Task: estimate the r2SCAN result for CoPd2 (Pnma).
Answer: net magnetization 0.94 Bohr magnetons per atom

Q: What does M08-SO give for CsRbLi2SnO4 (P-1)?
A: The theoretical bandgap is 6.94 eV.

Task: estimate the PBE result for Mo2MnNi2Al10 (No. 8).
Answer: net magnetization 0.22 Bohr magnetons per atom

Task: estimate the DSH result for B2ClBr5 (No. 6) (at a pressure of 4 GPa).
Answer: theoretical minimum direct band gap 6.022 eV

Q: What does SevenNet-0 (machine-learned potential) give for ZnInAsSe (No. 160) (biaxial ε∥ = +3%, (0001) plane)?
A: The volume per atom is 27.8 Å3/atom.

Q: What does r²SCAN+rVV10 give for BaSrTl4Se4 (P2/m) (on the lattice of BaSrTl4S4)?
A: The CBM effective mass is 0.41 m_e.

Q: What does HSE06 give for CaZnGe (P63/mmc) (remark: doubtful: it includes the strain energy of another functional's geometry)?
A: The E_f is -0.55 eV/atom.

Q: What does r²SCAN-L give for NbTi2SnS8 (No. 156)?
A: The theoretical bandgap is 0.00 eV.

Task: estimate the vdW-DF3-opt1 result for GaAl4As4Sb (I-4m2).
Answer: CBM effective mass 0.10 m_e

Q: What does r2SCAN give for Ba6AlSnSb (No. 174)?
A: The ρ is 4.616 g/cm^3, the mean nearest-neighbour distance is 3.595 Å, the lattice constant a is 9.154 Å, the lattice parameter c is 5.410 Å and the average distance from the Sn site to its 9 nearest neighbors is 3.712 Å.

Q: What does PBEsol give for Ca2AlSbO6 (Fm-3m)?
A: The E_f is -2.60 eV/atom.

Q: What does r2SCAN give for stannite Cu2HgGeS4 (No. 121) (biaxial ε∥ = -2%, (110) plane)?
A: The theoretical minimum direct band gap is 0.301 eV.
Experiment gives unstrained Cu2HgGeS4 (high-temperature orthorhombic, Pmn21) a band gap of 1.6 eV.

Q: What does PBEsol give for Ba2CrNbO6 (No. 225) (-1.6% uniaxial deformation along [111]) (remark: not the ground state; doubtful)?
A: The directional harmonic mean hole mass ⟨1/mh*⟩⁻¹ is 2.757 m_e.

Q: What does PBEsol+D3 give for C22H32Se4 (No. 2)?
A: The directional harmonic mean hole mass ⟨1/mh*⟩⁻¹ is 1.613 m_e.

Q: What does LAK give for Mg6SnO8 (No. 225) (biaxial ε∥ = -0.75%, (001) plane) (remark: doubtful)?
A: The directional harmonic mean hole mass ⟨1/mh*⟩⁻¹ is 1.551 m_e.

Q: What does LDA give for Li3TaO4 (Pmn21)?
A: The CBM effective mass is 0.70 m_e.